Calculated properties

Task: estimate the r2SCAN result for trigonal Nb2YbRa3O9 (P-3m1, No. 164).
Answer: calculated VBM–CBM gap 0.0 eV